Computed values

compound  symmetry  system  functional  result
ordered Hf0.5Zr0.5  No. 187  -  PW91  DOS near E_F (about ±0.2 eV) 0.896 states/eV per atom; average Fermi velocity 3.333 10⁵ m/s
Mo2W2Nb  No. 42  (010) facet, film 4.5 angstroms in thickness  AM05  DOS near E_F (about ±0.2 eV) 0.907 states/eV per atom